harmonic transition-state theory on rev-vdW-DF2 predicts that the reaction Mo(CO)(NO)* → Mo(NO)* + CO* on Mo(110) (remark: this method missed its lab check on barriers; a ligand is bound by another atom than usual) has a log₁₀(k_−1/s⁻¹), reverse step, per site with θ = 1 for each reacting adsorbate, T = 300 °C of 7.2.